We ran ωB97M-V//ωB97X-D3(BJ) on gaseous ClF5 (name: chlorine pentafluoride) and found that its F 2p AO contribution to the excess-electron MO (optimized anion) is 62 %, its Cl 3p AO contribution to the excess-electron MO (optimized anion) is 29 %, its Cl 3s AO contribution to the excess-electron MO (optimized anion) is 7 % and its excess-electron orbital RMS radius (optimised anion) is 1.6 angstrom.